Calculated properties

Task: estimate the PBE+D3(BJ) result for PbSb2Nb2O9 (I4/mmm).
Answer: mean atomic volume 13.1 Å^3/atom